Calculated properties

When WSSe [P$\bar{6}$m2, no. 187] (P$\bar{6}$m2 ordering, 5% unlike pairs) is calculated with GFN1-xTB (tight binding), the relative energy vs. the P$\bar{6}$m2 ordering with 30% heteroatomic pairs is 10.71 meV per atom.